[r2SCAN with a full core hole] a-InGaZnO4 (low density, 5.24 g/cc), O atom (neighbours Ga at 1.82 Å (which has 5 O), Ga at 1.89 Å (4 O), In at 2.09 Å (5 O)), defect-free, quenched sample 7, rearranged to a lower form, 1 eV broadening, energy scale calibrated to ZnO's measured peak (remark: such values missed their lab check; a learned potential made the glass): O K-edge onset energy (σ = 0.25 Mb) = 532.53 eV, centroid energy of the O K-edge absorption spectrum between 528 and 548 eV = 538.88 eV, oxygen K-edge absorption peak energy (1st of 2 peaks) = 535.0 eV, O K-edge NEXAFS peak energy (2nd peak out of 2) = 538.0 eV